Simulation summary

Q: What does DFT (LDA) give for Zn substituting for Ga (14-fold site) in ScRuGa3 (Pm-3m) (1 in 18)?
A: The electronic density of states near the Fermi level (within about 0.4 eV) is 0.387 states/eV per atom.

Task: estimate the EAM (force field) result for the (11-20) face of Al3CuTi4 (R3m) (4.3 Å film).
Answer: surface energy σ 1.38 J m⁻²

Q: What does DFT (LDA) give for the (100) surface of Ag2GeS3 (Imm2) (7.6 Å film)?
A: The electron affinity χ is 4.55 eV.

Task: estimate the DFT-r2SCAN result for the (100) surface of SrCo2Ga5 (Immm) (5.9 Å film).
Answer: surface energy σ 1.22 J m⁻²

Q: What does DFT-HSE06 give for the (010) surface of BeHg4Te5 (Cm) (4.5 Å film)?
A: The surface energy σ is 0.09 J m⁻².

Q: What does mBEEF give for the (110) surface of TiW3 (Fm-3m) (8.9 Å film)?
A: The work function φ is 4.77 eV.

Task: estimate the DFT-r2SCAN result for the (010) face of KCNSe (Pbcm) (13.4 Å film).
Answer: electron affinity χ 1.65 eV

Q: What does AM05 give for RhPS (P213)?
A: The onset of the high-absorption region (α ≥ 10/μm) is 1.834 eV, the reflectance R at λ = 589 nm is 53.50 %, the real part of the complex refractive index at 589 nm is 5.767, the extinction coefficient k at 589 nm is 1.954, the real part of the complex refractive index at 193 nm is 1.712 and the extinction coefficient k at 193 nm is 2.099.

Q: What does DFT-r2SCAN give for the point defect S(O) in ruthenium trioxide (RuO3) (P6322) (1 in 18)?
A: The cell length a is 4.808 Å, the unit-cell parameter c is 4.372 Å, the mean distance between the dopant and its 2 nearest neighbours is 1.960 Å and the change in cell volume per atom is 4.459 %.

Task: estimate the DFT-PBEsol result for Rh5Sn (Cmmm).
Answer: minimum optical phonon frequency ω_min at the Γ point (imaginary modes negative) 120.0 cm⁻¹

Q: What does DFT-r2SCAN give for Rh4Ti4As3P (P-43m)?
A: The compression modulus is 174 GPa.

Q: What does r²SCAN+rVV10 give for the point defect Mo(V) in VNiO4 (Imma) (1 in 6)?
A: The total spin moment per cell is 7 μB and the largest local magnetic moment (spin contribution) is 1.212 μB.